Computed values

1. ordered InP0.5As0.5 (P3m1, #156), phosphorus-site antimony (Sb_{P}) (site 3 of 4), 1/12 substitution: r2SCAN substitution energy E_sub 0.4 eV
2. Zr4VN4 (I4/m): PET-OMat-S (machine-learned potential) C44 81.26 GPa, Hill-averaged Poisson ratio 0.279, longitudinal sound velocity vl (polycrystalline) 6.563 km s⁻¹, vt (polycrystal) 3.634 km s⁻¹, Debye temperature from elastic wave velocities 516.1 K
3. L12 NbRu3(311) (Pm-3m, #221), 7.0-Å-thick slab: PBEsol surface energy 3.1 J/m2
4. CoAu3Al6 (P3m1), (11-20) surface, 8.5 Å film: BEEF-vdW average DOS within approximately ±0.2 eV of the Fermi level 0.325 states/eV per atom